Task: estimate the r2SCAN result for Se5TaV (Cmmm).
Answer: heat of formation -0.27 eV atom⁻¹

Task: estimate the r2SCAN result for NbS2Se2W (P3m1) (remark: doubtful: it includes the strain energy of another functional's geometry).
Answer: heat of formation -0.89 eV atom⁻¹

Task: estimate the optB88-vdW result for C5Si4Ti2 (R-3m) (remark: doubtful: it includes the strain energy of another functional's geometry).
Answer: heat of formation -0.28 eV atom⁻¹

Task: estimate the LDA result for wurtzite ZnO (P63mc).
Answer: heat of formation -1.64 eV atom⁻¹
In experiments on it, the formation enthalpy is -348.28 kJ/mol, or -1.8048 eV/atom (298.15 K).